1. Al9WNbTi [Cm, #8]: r2SCAN meta-GGA density of states within about 0.4 eV of the Fermi level 0.214 states/eV per atom